| Compound | Space group | System | Method | Result |
|---|---|---|---|---|
| cubic K2PdBr6 | - | - | r2SCAN | volumetric mass density 4.00 g cm⁻³; decomposition energy ΔEd (compound minus competing phases) -57 meV per atom; cohesive energy 2.65 eV/atom |
| monoclinic Li3ClF6 | Cm | - | HSE06, of the electrons alone, at long wavelengths | birefringence 0.203; real part of the refractive index 1.471 |
| MoSiO4 | I41/a | no spin | r2SCAN | volumetric mass density 5.71 g cm⁻³; cohesive energy 5.82 eV/atom |
| tetragonal Pt5HgSi | P4/mmm | - | r2SCAN | logarithmic moment ω_log of the Eliashberg spectral function at the r2SCAN level 9.5 meV; λL (clean limit, r2SCAN) 42 nm; ξ_clean (r²SCAN) 926 nm; λ⟨ω²⟩ 81 meV² |